DFT results

1. La2YTa2NbO12 (space group C2/c): HSEsol calculated band gap with spin-orbit coupling 5.35 eV, density 7.25 g/cm³, energy above competing phases 17 meV/atom
2. Mo₂O₃(PO₄)₂ (space group Fmm2): r²SCAN+U calculated band gap with spin-orbit coupling 2.01 eV
3. Gd3Au5O12 (space group P-1): HSE06 calculated band gap with spin-orbit coupling 2.94 eV
4. Li₃Ag₄Fe₂Cr₃O₁₆ (space group Cm): r²SCAN+U calculated band gap with spin-orbit coupling 0.58 eV
5. Sb₂Te₃ (space group Pnma), temperature: 600, carriers: electrons, doping: 19: r2SCAN calculated band gap with spin-orbit coupling 0.33 eV; vs expt.: Sb2Te3 (R-3m): band gap = 0.3 eV (300 K)
6. ordered Ba₀.₅Sr₀.₅ZrSe₀.₅S₂.₅ (space group Pmc2₁): r²SCANh calculated band gap with spin-orbit coupling 1.82 eV, energy above competing phases 26 meV/atom